Simulation summary

At the r²SCAN level, Rh-terminated CsCl-type RhAl(100) with a flat, clean surface (primitive surface cell) shows a relaxation of the top interlayer spacing (negative if it contracts) of -14.7 %.
At the r²SCAN level, ideal flat Si-terminated PtSi(100) surface in the MnP-type phase, free of adsorbates (termination with the outermost layer 0.81 Å above the (Si) layer beneath it, primitive surface unit cell) shows a relaxation of the top interlayer spacing (negative if it contracts) of -0.6 %.